DFT results

| formula | symmetry | functional | calculated smallest direct gap [eV] |
|---|---|---|---|
| orthorhombic AgSbS | Pnma | HSE | 0.925 |
| In2Ga6Se7S | Cm | HSE06+D3 | 1.759 |